Computed values

Compound	Case	Method	Remark	Alloy formation energy referenced to the corresponding GaSe and GaS sheets [meV atom⁻¹]
Ga$_3$Se$_2$S	freestanding sheet	DFT (PBE)	doubtful: the cell and its end members may not have kept one structure	1.355